First-principles data

compound & symmetry & functional & minimum optical phonon frequency ω_min at the Γ point (imaginary modes negative) [cm^-1] \\
\hline
Fe6CoNi & P4/mmm & EAM (force field) & 104.5 \\
TaNb2WGe4 & R3m & PET-OMAD-S (machine-learned potential) & 64.86 \\
rhombohedral MgGa₂P₂ & R3̄m & WC & 86.27 \\
trigonal SrGaGeH & P3m1 & PET-OMat-S (machine-learned potential) & 114.6 \\